Simulation summary

With bond-order (force field), we obtain for ordered Zn₀.₂₅Cd₀.₇₅Te (space group P4̄3m) an energy of mixing from CdTe and ZnTe in the F-43m structure of 10.14 meV/atom.